Calculated properties

We ran PBEsol on PbSi4C5 [I-4, no. 82] and found that its lowest optical phonon at the zone centre (negative if imaginary) is 184.1 cm⁻¹, its mean electronic relative permittivity is 8.640, its mean lattice thermal conductivity at 300 K is 111.0 W/(m K), its lattice thermal conductivity across the c axis at 300 K is 111.2 W/(m K), its lattice thermal conductivity along the c axis at 300 K is 110.8 W/(m K) and its mean lattice thermal conductivity at 300 K with a single isotope of each element is 116.3 W/(m K).